Simulation summary

PBEsol predicts that Ca2NiN2 (C2/m) (+1% uniaxial strain along [010]) has a N(E) within ~0.2 eV of EF of 0.397 states/eV per atom, an elastic strain energy of 0.763 meV/atom and an axial stress under uniaxial loading (tensile positive) of 1.699 GPa.
HSE06+D3(BJ) gives HfZrTaS6 (R3) (on the lattice of HfZrTaSe6) a N(E) within ~0.2 eV of EF of 0.387 states/eV per atom.